DFT results

| Compound | Space group | System | Functional | Result |
|---|---|---|---|---|
| SrLaZn2Si2 | C2/c | - | r²SCAN | density of states within about 0.4 eV of the Fermi level 0.445 states/eV per atom; energy relative to the P-3m1 order 22.78 meV/atom |
| hexagonal NbMoSeTe3 | P-6m2 | -2.25% strain applied along the [1-100] axis | r2SCAN+rVV10 | density of states within about 0.4 eV of the Fermi level 0.549 states/eV per atom; energy relative to the unstrained cell 4.492 meV/atom; uniaxial stress, positive in tension -2.401 GPa |
| rhombohedral Ba-Ca-Rh-Cu compound BaCa3Rh6Cu2 | R3m | -3.6% strain applied along the [0001] axis | vdW-DF-cx | density of states within about 0.4 eV of the Fermi level 0.932 states/eV per atom |
| trigonal barium scandium tin oxide (Ba3ScSn2O9) | P-3m1 | - | r²SCAN | density of states within about 0.4 eV of the Fermi level 0.614 states/eV per atom |